According to PBE0-D3(BJ)//ωB97X-D3(BJ), the gas-phase reaction CoCp(CO) + Si(OH)(CH3)(OSiH3)2 → CoH(OSi(CH3)(OSiH3)2)Cp(CO) (second reactant: a molecular model of a silanol beside a methyl; surface modeled: a low-k organosilicate) (remark: not checked against measurements) has a ΔH‡(298 K) relative to separated reactants on the singlet surface of 85.2 kJ/mol.